DFT results

PBEsol run on 6H-SiC (P63mc), started as P63mc (form 1) finished: energy relative to the R3m phase = -0.21 meV atom⁻¹